Computed values

* Sc3FeRh2 (#123): TM electronic DOS in a window of about ±0.2 eV centered on the Fermi energy 0.715 states/eV per atom, maximum spin magnetic moment on a single atom 0.001 μ_B
* TiSe2 (#186), under biaxial strain of -0.8% in the (0001) plane: HSE06+D3(BJ) electronic DOS in a window of about ±0.2 eV centered on the Fermi energy 0.210 states/eV per atom, energy difference ΔE with respect to the unstrained lattice 1.152 meV atom⁻¹, average in-plane normal stress (+ tensile, − compressive) -1.228 GPa